An O atom (bonded to 1 In and 3 Zn; 2.70 Å from the defect) at interstitial H (charge -1; as H on metal; nearest metals Ga at 1.7 Å, Zn at 1.8 Å, Ga at 2.9 Å, Zn at 2.9 Å and Ga at 3.2 Å) in InGaZnO4 with an amorphous structure was studied in LAK on r2SCAN geometries (remark: such values missed their lab check; a learned potential made the glass; usually not the lowest form at this charge), where its C_Q (e²qQ/h) of ¹⁷O equals 1.93 MHz.